DFT results

compound & functional & remark & log10 of the high-pressure-limit rate constant (cm³ molecule⁻¹ s⁻¹) at 100 °C & log10 of the high-pressure-limit rate constant (cm³ molecule⁻¹ s⁻¹) at 200 °C & log10 of the high-pressure-limit rate constant (cm³ molecule⁻¹ s⁻¹) at 300 °C & log10 of the high-pressure-limit rate constant (cm³ molecule⁻¹ s⁻¹) at 400 °C \\
\hline
the gas-phase abstraction IrH(PF3)4 + Cl → Ir(PF3)4 + HCl & transition-state theory with Eckart tunneling on PW6B95-D3(BJ)//ωB97X-D3(BJ) & not checked against measurements; in ωB97M-V at 300 °C it's limited by collisions, so only an upper bound; overstated, as the saddle lies below the reactants; strong spin-orbit coupling is left out & -9.4 & -9.4 & -9.3 & -9.3 \\